| Compound | Symmetry | Theory | Result |
|---|---|---|---|
| BaPtSi | I41md | r2SCAN | bulk elastic modulus 75 GPa |
| CaAg2SiO4 | P213 | HSE06 | computed direct band gap 1.89 eV; computed SOC-corrected band gap 1.82 eV; mass density 5.23 g/cm3; energy relative to competing phases 252 meV/atom |